Computed values

Pca21 Hf0.5Zr0.5O2(001) capacitor with VO2-terminated SrVO3(001) electrodes under short-circuit boundary conditions, 8 cation planes thick, ordered alloy, cubic perovskite SrVO3 strained to fit the film, abrupt single-domain model, polarization counted from cubic fluorite by r2SCAN+rVV10 (remark: not checked against measurements; the electrode is strained by up to 6.8%; an electrode reconstructed) -> Pz(mid-film structure) − Pz(cubic fluorite) at zero field 56.9 μC/cm², out-of-plane lattice strain in the center of the film relative to bulk under the same in-plane strain -0.2 %
short-circuited VN(111)/wz-Al0.67Sc0.33N(0001)/VN(111) heterostructure with each electrode terminated by its V plane, 8 cation planes thick, ordered alloy with zigzag chains of the rarer cation, rock-salt VN strained to fit the film, abrupt single-domain model by r2SCAN+rVV10 (remark: not checked against measurements; an electrode reconstructed) -> out-of-plane polarization Pz of the film's central structure, evaluated at zero field with the nonpolar layered hexagonal phase as the reference 110.7 μC/cm², electric displacement field at the center of the film 113.0 μC/cm², out-of-plane lattice strain in the center of the film relative to bulk under the same in-plane strain 0.5 %
short-circuited metal-insulator-metal stack of Mo(110), tetragonal P42/nmc HfO2(100) and Mo(110), 8 cation planes thick, clamped to the polar phase's lattice, pseudocubic indices, fourfold axis in the plane along the polar phase's long axis, bcc Mo strained to fit the film, abrupt single-domain model by r2SCAN+rVV10 (remark: not checked against measurements) -> Pz(mid-film structure) − Pz(cubic fluorite) at zero field 0.8 μC/cm², electric displacement field at the center of the film 0.9 μC/cm², out-of-plane lattice strain in the center of the film relative to bulk under the same in-plane strain 0.1 %
wurtzite-structured Ga0.67Sc0.33N(0001) thin film with molybdenum-terminated MoN(0001) top and bottom electrodes shorted together, 8 cation planes thick, ordered alloy with zigzag chains of the rarer cation, NiAs-type MoN strained to fit the film, single domain by r2SCAN+rVV10 (remark: not checked against measurements; an interface reacted) -> out-of-plane polarization Pz of the film's central structure, evaluated at zero field with the nonpolar layered hexagonal phase as the reference 116.4 μC/cm², electric displacement field at the center of the film 116.5 μC/cm², out-of-plane lattice strain in the center of the film relative to bulk under the same in-plane strain 0.2 %
a shorted capacitor of polar (Pca21) Hf0.5Zr0.5O2 (001) between Pd(111) electrodes, 8 cation planes thick, ordered alloy, fcc Pd strained to fit the film, abrupt single-domain model, polarization counted from cubic fluorite by r2SCAN+rVV10 (remark: not checked against measurements; the electrode is strained by up to 5.4%) -> Pz(mid-film structure) − Pz(cubic fluorite) at zero field 60.7 μC/cm², electric displacement field at the center of the film 61.5 μC/cm², out-of-plane lattice strain in the center of the film relative to bulk under the same in-plane strain -0.3 %
short-circuited Pt/BaTiO3/Pt heterostructure (tetragonal P4mm film, all layers (001)-oriented), 9 cation planes thick, ending in BaO, fcc Pt strained to fit the film, abrupt single-domain model by r2SCAN+rVV10 (remark: not checked against measurements; the film is so thin that its interfaces distort its middle) -> out-of-plane polarisation P⊥ (film-centre structure, zero field) 41.1 μC/cm², electric displacement field at the center of the film 41.9 μC/cm², out-of-plane lattice strain in the center of the film relative to bulk under the same in-plane strain 0.8 %
short-circuited Ag/KNbO3/Ag heterostructure (tetragonal P4mm film, all layers (001)-oriented), 17 cation planes thick, ending in NbO2, fcc Ag strained to fit the film, abrupt single-domain model, polarity named as it started by r2SCAN+rVV10 (remark: not checked against measurements; the film lost most of its polarization as it relaxed; carriers spilled into the film in r2SCAN+rVV10, so barriers and fields reflect a pinned band edge, not the interface) -> out-of-plane polarisation P⊥ (film-centre structure, zero field) 9.3 μC/cm²
a shorted capacitor of wurtzite GaN (0001) between Si-ended CoSi2(111) electrodes, 8 cation planes thick, fluorite-type CoSi2 strained to fit the film, abrupt single-domain model by r2SCAN+rVV10 (remark: not checked against measurements; an electrode reconstructed; a band edge is near the Fermi level in r2SCAN+rVV10, so carriers may spill into the film) -> out-of-plane polarization Pz of the film's central structure, evaluated at zero field with the nonpolar layered hexagonal phase as the reference 136.1 μC/cm², electric displacement field at the center of the film 138.7 μC/cm²
MFM capacitor at V = 0 (film: Pca21 Hf0.5Zr0.5O2 (111), both electrodes: WN (0001) with N termination), 6 cation planes thick, ordered alloy, NiAs-type WN strained to fit the film, abrupt single-domain model, polarization counted from cubic fluorite by r2SCAN+rVV10 (remark: not checked against measurements; an electrode reconstructed) -> Pz(mid-film structure) − Pz(cubic fluorite) at zero field 37.3 μC/cm², electric displacement field at the center of the film 39.1 μC/cm², out-of-plane lattice strain in the center of the film relative to bulk under the same in-plane strain 0.0 %
short-circuited RuAl(001)/wz-Al0.67Sc0.33N(0001)/RuAl(001) heterostructure with each electrode terminated by its Ru plane, 8 cation planes thick, ordered alloy with zigzag chains of the rarer cation, CsCl-type RuAl strained to fit the film, abrupt single-domain model by r2SCAN+rVV10 (remark: not checked against measurements; the electrode is strained by up to 5.5%) -> out-of-plane polarization Pz of the film's central structure, evaluated at zero field with the nonpolar layered hexagonal phase as the reference 102.5 μC/cm², electric displacement field at the center of the film 100.6 μC/cm², out-of-plane lattice strain in the center of the film relative to bulk under the same in-plane strain -0.3 %
ferroelectric o-phase (Pca21) Hf0.5Zr0.5O2 (001) layer between two grounded Mo (110) contacts, 8 cation planes thick, ordered alloy, bcc Mo strained to fit the film, abrupt single-domain model, polarization counted from cubic fluorite, with 1/2 F added for each outermost cation at its top interface, polarized away from the top interface by r2SCAN+rVV10 (remark: not checked against measurements) -> Pz(mid-film structure) − Pz(cubic fluorite) at zero field 56.7 μC/cm², electric displacement field at the center of the film 56.9 μC/cm², out-of-plane lattice strain in the center of the film relative to bulk under the same in-plane strain -0.1 %, average out-of-plane polar cation–anion displacement in the bulk 0.29 Å
ferroelectric o-phase (Pca21) ZrO2 (001) layer between two grounded Re (0001) contacts, 8 cation planes thick, hcp Re strained to fit the film, abrupt single-domain model, polarization counted from cubic fluorite by r2SCAN+rVV10 (remark: not checked against measurements; the electrode is strained by up to 6.0%) -> Pz(mid-film structure) − Pz(cubic fluorite) at zero field 62.1 μC/cm², electric displacement field at the center of the film 63.7 μC/cm², out-of-plane lattice strain in the center of the film relative to bulk under the same in-plane strain -0.4 %